Calculated properties

[r2SCAN] Cu2InAlSe2S2 (space group P1): density = 4.78 g/cm³, energy above competing phases = 42 meV/atom, cohesive energy = 3.82 eV/atom
[r2SCAN] NbCu4 (space group Immm): density = 9.01 g/cm³, energy above competing phases = 47 meV/atom, cohesive energy = 4.37 eV/atom, states at Fermi level = 0.50 per eV per atom